First-principles data

Compound  Symmetry  Theory  Calculated energy band gap [eV]
SrGaGeH  P3m1  HSE06  1.04
barium magnesium gallium germanide Ba₂MgGa₃Ge₄  P-4m2, no. 115  r2SCAN  0.00
ruthenium tantalum sulfide RuTa₄S₈  P6₃/mmc, no. 194  HSE06  0.00
lithium strontium plutonium nitride Li₂Sr₂PuN₄  C2/m, no. 12  HSE06  1.56